{"formula": "S4Sc4Se", "sg": "C2/m", "case": "(3 1 -2)-oriented surface", "xc": "r²SCAN", "specific surface energy [J/m2]": 0.6}